Simulation summary

formula	space group	functional	bulk elastic modulus [GPa]
zirconium titanium cobalt antimonide (ZrTiCo₂Sb₂)	P4̄m2	PBEsol	152